[DD-PBE0 on HSE06 geometries] wurtzite AlN in P63mc, Mo on Al's site, charge +2, spin 1/2, about Cs symmetry, nucleus: Al with 4 N at 1.86 to 1.96 Å, 3.08 Å from the atom with the most spin, mean of 2 alike (remark: the isotropic part lacks core polarization): isotropic component of the aluminum-27 hyperfine interaction = 23.2 MHz, axial part b of the aluminum-27 hyperfine interaction (A∥ = A_iso + 2b) = 1.78 MHz
[PBEsol on HSE06 geometries] alpha-alumina in R-3c, complex of calcium substituting for aluminum and zirconium substituting for aluminum, charge -1, spin 1/2, about C3 symmetry, nucleus: Al with 6 O at 1.84 to 2.01 Å, 3.53 Å from the atom with the most spin, mean of 3 alike (remark: the isotropic part lacks core polarization): isotropic component of the aluminum-27 hyperfine interaction = 2.75 MHz, axial part b of the aluminum-27 hyperfine interaction (A∥ = A_iso + 2b) = 0.59 MHz